CaTe (space group Fm-3m, #225), fixed PbTe cell; HSE; theoretical E_g (direct) 3.394 eV
HfO4Sn (space group Cmmm, #65), strained +3% in shear between [010] and [001]; GW (G0W0 from LDA); theoretical E_g (direct) 4.240 eV